Computed values

Crystal; Space group; Functional; Result
Pt2TiGe; Pmm2; DFT (r2SCAN); "density 12.67 g/cm³; energy above competing phases 29 meV/atom; cohesive energy 5.82 eV/atom; states at Fermi level 0.13 per eV per atom"
Ba2CuO2(BO3); I-42m; DFT (r2SCAN); "density 5.75 g/cm³; energy above competing phases 94 meV/atom; cohesive energy 5.47 eV/atom; states at Fermi level 0.46 per eV per atom"
ordered ZnTe0.5Se0.5; I-42d; r2SCAN+rVV10; "density 5.57 g/cm³; energy above competing phases 14 meV/atom; cohesive energy 2.81 eV/atom"
Sc2GaB2; Cmmm; DFT (r2SCAN); "density 4.53 g/cm³; energy above competing phases 85 meV/atom; cohesive energy 5.39 eV/atom; states at Fermi level 0.28 per eV per atom"
MnFeSnSe3; C2/m; r2SCAN+rVV10; "density 5.05 g/cm³; energy above competing phases 100 meV/atom; cohesive energy 3.82 eV/atom; states at Fermi level 0.07 per eV per atom"
AlNb3O6; P6_322; DFT (r2SCAN); "density 6.08 g/cm³; energy above competing phases 62 meV/atom; cohesive energy 6.70 eV/atom"
LaSc3O6; Pc; DFT (r2SCAN); "density 4.90 g/cm³; energy above competing phases 55 meV/atom; cohesive energy 7.10 eV/atom"
ordered FeGa0.2Al0.8; P4/mmm; DFT (r2SCAN); "density 5.93 g/cm³; energy above competing phases 2 meV/atom; cohesive energy 4.28 eV/atom; states at Fermi level 0.21 per eV per atom"